r²SCAN+rVV10 with HSE06 band edges run on hexagonal CdS, interstitial Ru (Ruᵢ) (remark: a lower state may be missing; less sure for a partly filled d or f shell; a charge may not be stable; an unsure finite-size correction) finished: transition level above valence band (+3/+2) = 0.00 eV, transition level below conduction band (+3/+2) = 2.23 eV